Simulation summary

According to DFT (r2SCAN), the (100) surface of Y5Al in P4/mmm (ending in half a plane of Y over Y2Al) has a work function of 3.12 eV.
According to DFT (r2SCAN), a (001)-oriented surface of Ca<sub>6</sub>Ag<sub>3</sub>Ge<sub>5</sub> in Cm, no. 8 (top layer CaGe, then CaGe, CaGe, CaGe and Ca) has a work function of 3.41 eV.
According to DFT (r2SCAN), a (100)-oriented surface of Sc<sub>2</sub>CoAl<sub>8</sub> in P4/mmm, no. 123 (top layer Sc<sub>2</sub>CoAl<sub>3</sub>, then 5 Al) has a work function of 4.10 eV.
At the DFT (r2SCAN) level, a (100)-oriented surface of A15 Ti<sub>3</sub>Ir (top layer a half-occupied layer of Ti<sub>2</sub>Ir, then Ti) shows a work function of 3.83 eV.
According to DFT (r2SCAN), a (211)-oriented surface of Ca<sub>3</sub>Ir<sub>4</sub>Si<sub>4</sub> in I-43m, no. 217 (top layer Si, then 2 Si) has a work function of 3.90 eV.
At the DFT (r2SCAN) level, the (10-10) surface of Y5Ge3 in P63/mcm (ending in Y over Y and Ge) shows a work function of 2.93 eV.
At the DFT (r2SCAN) level, a (110)-oriented surface of BaMn<sub>4</sub>O<sub>8</sub> in I4/m, no. 87 (top layer a half-occupied layer of O, then a half-occupied layer of Ba, a half-occupied layer of O and Mn) shows a work function of 4.26 eV.
According to DFT (r2SCAN), a (001)-oriented surface of La<sub>2</sub>Au<sub>4</sub>Zn<sub>3</sub>Al in P-4m2, no. 115 (top layer Zn, then 2 Au) has a work function of 4.20 eV.
According to DFT (r2SCAN), the (111) surface of Zr4Ir2N in Fd-3m (ending in Zr3N over Ir) has a work function of 2.82 eV.
At the r²SCAN+rVV10 level, a (001)-oriented surface of La<sub>4</sub>Bi<sub>2</sub>O in I4/mmm, no. 139 (top layer La, then Bi) shows a work function of 2.19 eV.
At the DFT (r2SCAN) level, a (111)-oriented surface of Heusler Ni<sub>2</sub>MnGe (top layer Mn, then Ni) shows a work function of 3.57 eV.
According to DFT (r2SCAN), a (101)-oriented surface of YNi<sub>4</sub>Al<sub>8</sub> in I4/mmm, no. 139 (top layer a half-occupied layer of Al, then YNi<sub>2</sub>Al<sub>2</sub>) has a work function of 4.03 eV.